Formula; Space group; Method; Bulk modulus B0 [GPa]
La2ZnAl2; C2/m; r²SCAN; 53
Y2Pt5Ga4; #69; r²SCAN; 143
Rb2PdI2Br4; #139; r2SCAN+rVV10; 19
Rh6IrCu; #123; r²SCAN; 273
jacutingaite (HgPt2Se3); -; r²SCAN; 62
BiMoS; #12; r2SCAN+rVV10; 62
Ag2HgGeTe4; #121; r2SCAN+rVV10; 46
NiRu5Al6; #71; r²SCAN; 212